First-principles data

crystal; space group; method; volume [Å³ per atom]
Nb₂W₃Ta₂; R3̄m, #166; BEEF-vdW; 17.2